DFT results

atomic O on GaN(0001) with OH on 75% and H2O on 25% of the top Ga atoms, 0.95/nm² coverage by HSE06-D3//r2SCAN+rVV10 (remark: not checked against measurements; the slab has an unscreened polarization field; the surface is metastable, as it has a lower form; a bond of the surface opens) -> adsorption energy (negative if bound) -1.78 eV, adsorption energy (against half a free O2 molecule) 0.93 eV
MeOH adsorbed on β-Si3N4(0001) with 6.0 NH2 and 6.0 NH per nm², 0.67 intact molecules per nm² by RPBE-D3//r2SCAN+rVV10 (remark: not checked against measurements) -> adsorption energy (negative if bound) -0.53 eV
CO on an initially clean (110) surface of RuAl, 1.00 intact molecules per nm² by RPBE (remark: the same calculation in r2SCAN+rVV10 missed its lab check) -> adsorption energy (negative if bound) -1.92 eV
MoOBr4 on the Si-terminated (110) surface of Mo3Si by RPBE//rev-vdW-DF2 (remark: the same calculation in rev-vdW-DF2 missed its lab check) -> adsorption energy (negative if bound) -1.87 eV, formation energy (against Mo(s), HBr(g), H2O(g) and H2(g)) -2.82 eV
H2O2 on clean monoclinic HfO2(-111), 0.76 intact molecules per nm² by ωB97M-V//r2SCAN+rVV10 (remark: at best metastable, as a reacted form is lower in r2SCAN+rVV10) -> adsorption energy (negative if bound) -1.46 eV
Ru(CO)4 adsorbed on Ru(0001) precovered with 3.9 H per nm², 1.02 nm² cell by RPBE//rev-vdW-DF2 (remark: the same calculation in rev-vdW-DF2 missed its lab check on clean surfaces; a ligand is bound by another atom than usual; an adsorbed state may be short-lived; the search may have missed a lower arrangement of the layer) -> adsorption energy (negative if bound) -1.95 eV
H2S adsorbed on bare α-quartz SiO2(0001), closed by siloxane bridges, coverage 0.70 per nm², intact by RPA+rSE@PBEsol//r2SCAN+rVV10 (remark: not checked against measurements) -> adsorption energy (negative if bound) -0.17 eV
H2O adsorbed on bare Ni(100), coverage 1.04 per nm², intact by rev-vdW-DF2 (remark: the same calculation in r2SCAN+rVV10 missed its lab check) -> adsorption energy (negative if bound) -0.41 eV
HCOOH adsorbed on Co(0001) by RPBE//rev-vdW-DF2 (remark: the same calculation in rev-vdW-DF2 missed its lab check) -> adsorption energy (negative if bound) -0.04 eV, formation energy (against H2O(g), CH4(g) and H2(g)) 2.09 eV
SiHMe3 adsorbed on bare β-Ga2O3(010), coverage 0.73 per nm², intact by RPBE-D3//r2SCAN+rVV10 (remark: not checked against measurements; the surface is metastable, as it has a lower form; at best metastable, as a reacted form is lower in r2SCAN+rVV10) -> adsorption energy (negative if bound) -0.92 eV
SiH3(NMe2) adsorbed on fluorinated anatase TiO2(101), with 5.2 terminal F and 5.2 bridging F per nm², coverage 0.86 per nm², intact by RPBE-D3//r2SCAN+rVV10 (remark: not checked against measurements; the gap nearly closes, so it's sensitive to the cell and method) -> adsorption energy (negative if bound) -0.65 eV
HfCl4 adsorbed on hydroxylated monoclinic ZrO2(-111) with 4.5 × 10¹⁴ bridging OH per cm², 0.75 intact molecules per nm² by r2SCAN+rVV10 (remark: not checked against measurements; a bond of the surface opens) -> adsorption energy (negative if bound) -3.46 eV
TaCl5 adsorbed on clean Si(100)-(2×2), primitive cell, buckled dimers, 0.85 intact molecules per nm² by r2SCAN+rVV10 (remark: this method missed its lab check; partly dissociated, with a bond stretched by over 18%; at best metastable, as a reacted form is lower in r2SCAN+rVV10) -> adsorption energy (negative if bound) -2.22 eV
SiHCl3 on Si-terminated HfSi(210) (b < c < a setting) by rev-vdW-DF2 (remark: this method missed its lab check; some starts fell apart, so it may be short-lived) -> adsorption energy (negative if bound) -1.71 eV, formation energy (against HCl(g), SiH4(g) and H2(g)) -4.13 eV
Y(MeCp)3 adsorbed on bare Cu(111), 0.67 intact molecules per nm² by vdW-DF2 (remark: the same calculation in r2SCAN+rVV10 missed its lab check) -> adsorption energy (negative if bound) -0.70 eV
cyclo[C(CH3)CH2CH2CH2CH] adsorbed on Si-terminated ZrSi2(021) (axes c < a < b) by optB88-vdW//rev-vdW-DF2 (remark: the same calculation in rev-vdW-DF2 missed its lab check) -> adsorption energy (negative if bound) -1.07 eV, formation energy (against CH4(g) and H2(g)) 4.18 eV
Hf(NEtMe)4 adsorbed on bare Ge(100), with buckled dimers (p(2×2)), coverage 0.39 per nm², intact by RPBE-D3//r2SCAN+rVV10 (remark: the same calculation in r2SCAN+rVV10 missed its lab check) -> adsorption energy (negative if bound) -1.75 eV
AlCl3/Si0.5Ge0.5(100)-p(2×2), bare surface, buckled dimers, 0.82 intact molecules per nm² by r2SCAN+rVV10 (remark: this method missed its lab check; one random arrangement of the alloy; counts from the monomer, though the vapour can be largely dimers) -> adsorption energy (negative if bound) -2.03 eV
tBuNH2 adsorbed on bare CoSi2(111), ending in a Si-Co-Si trilayer, coverage 0.91 per nm², intact by rev-vdW-DF2 (remark: not checked against measurements) -> adsorption energy (negative if bound) -1.27 eV
NH3 on amorphous Al2O3 with 7.2 OH/nm², 0.90 intact molecules per nm² by RPA+rSE@PBEsol//r2SCAN+rVV10 (remark: not checked against measurements; one small patch, and a learned potential made the glass; the surface is metastable, as it has a lower form) -> adsorption energy (negative if bound) -1.21 eV
cyclo[CH2CH2CH2CHCH] adsorbed on N-terminated ε-TaN(10-11) by rev-vdW-DF2 (remark: this method missed its lab check) -> adsorption energy (negative if bound) -2.04 eV, formation energy (against CH4(g) and H2(g)) 2.77 eV
Cl atom adsorbed on Mo(321) at a Si precoverage of 16.2 nm⁻², periodic surface cell of 1.11 square nanometres by r2SCAN+rVV10//rev-vdW-DF2 (remark: the same calculation in rev-vdW-DF2 missed its lab check on clean surfaces; the surface itself rearranges) -> adsorption energy (negative if bound) -3.39 eV, change in adsorption energy from the clean surface (positive if weaker) 1.51 eV
adsorbed MoO2Cl2 on the NH-terminated TiN(111) surface, with NH groups occupying all of the next N positions, 1.08 intact molecules per nm² by rev-vdW-DF2 (remark: not checked against measurements; an idealized termination) -> adsorption energy (negative if bound) -0.93 eV
Rh(MeCp)(chd) adsorbed on Rh(111), chd: 1,3-cyclohexadiene by RPBE//rev-vdW-DF2 (remark: the same calculation in rev-vdW-DF2 missed its lab check) -> adsorption energy (negative if bound) 0.51 eV, formation energy (against Rh(s), CH4(g) and H2(g)) 15.10 eV
H2O on hydroxylated wurtzite ZnO(0001) (5.6 bridging OH/nm²), 0.92 intact molecules per nm² by HSE06-D3//r2SCAN+rVV10 (remark: not checked against measurements; the slab has an unscreened polarization field; a bond of the surface opens) -> adsorption energy (negative if bound) -1.19 eV
EtCOOH adsorbed on bare W(110), coverage 0.88 per nm², intact by r2SCAN+rVV10 (remark: this method missed its lab check) -> adsorption energy (negative if bound) -2.18 eV
BH2OC(CF3)(CHC(CF3)(O))/Ir(111) by rev-vdW-DF2 (remark: this method missed its lab check; a bond is so stretched that an adsorbate may be little more than its pieces; some starts fell apart, so it may be short-lived) -> adsorption energy (negative if bound) -1.99 eV, formation energy (against BH3(g), H2O(g), CH4(g), HF(g) and H2(g)) 6.19 eV
B2H6 adsorbed on bare bixbyite In2O3(111), coverage 0.56 per nm², intact by ωB97M-V//r2SCAN+rVV10 (remark: not checked against measurements; at best metastable, as a reacted form is lower in r2SCAN+rVV10) -> adsorption energy (negative if bound) -0.58 eV
SiCl4 on an initially clean (100) surface of MgO, 0.71 intact molecules per nm² by RPA+rSE@PBEsol//r2SCAN+rVV10 (remark: not checked against measurements; a bond of the surface opens) -> adsorption energy (negative if bound) -1.40 eV
RuCp2 adsorbed on bare RuO2(110), 0.85 intact molecules per nm² by rev-vdW-DF2 (remark: the same calculation in r2SCAN+rVV10 missed its lab check) -> adsorption energy (negative if bound) -1.09 eV
GaEt3 adsorbed on bare InP(110), 0.68 intact molecules per nm² by r2SCAN+rVV10 (remark: this method missed its lab check) -> adsorption energy (negative if bound) -1.52 eV
HfBr4 adsorbed on bare α-MoO3(010), coverage 0.77 per nm², intact by HSE06-D3//r2SCAN+rVV10 (remark: not checked against measurements) -> adsorption energy (negative if bound) -0.72 eV